Simulation summary

Ga₂O₃ (space group Cc), (010) surface | r²SCAN | surface energy: 0.48 J/m²